Computed values

- OH-terminated α-cristobalite SiO2(101), 4.9 single SiOH/nm², reaction O-H* + Ni(dmap)2 → O-Ni(dmap)* + Hdmap (first ligand exchange; dmap = 1-dimethylamino-2-propoxo), 1.63 nm² cell: HSE06-D3(BJ)//r2SCAN+rVV10 (remark: r2SCAN+rVV10 missed its lab check on barriers; a lower path may exist; a spin crossing wasn't calculated) activation barrier relative to the adsorbed state 0.14 eV, transition-state energy relative to the separated reactants -1.71 eV, reverse activation barrier measured from the adsorbed final state 0.21 eV, Ea,overall incl. desorption (largest energy increase from any state to a later one) 1.42 eV